Simulation summary

When CdZn2S3 in P3m1 (under biaxial strain of -1.2% in the (0001) plane) is calculated with Stillinger-Weber (force field), the strain energy is 2.753 meV per atom and the average in-plane normal stress (+ tensile, − compressive) is -1.668 GPa.
When MgZnGe2O6 in C2/c is calculated with DFT (PBEsol) (remark: doubtful), the hole effective mass mh* harmonically averaged over directions is 2.331 mₑ.
We ran DFT (PBEsol) on HfVS4 in P2_1/m and found that its Hill-averaged shear modulus GH is 41.63 GPa, its polycrystalline Young's modulus (Hill) is 107.6 GPa and its maximum local spin moment is 0.933 μ_B.
We ran r2SCAN meta-GGA on VO2 in I41/amd and found that its density of states within about 0.2 eV of the Fermi energy is 0.377 states/eV per atom, its degree of spin polarisation around EF is 100 %, its maximum local spin moment is 0.896 μ_B and its energy per atom referenced to the I4/mmm structure is -58.06 meV per atom.